Simulation summary

hafnium zirconium titanium nitride (HfZrTiN₃) (space group P-3m1), P-3m1 configuration, 33% heteroatomic pairs
functional: GGA-PBE
calculated band gap: 0.0 eV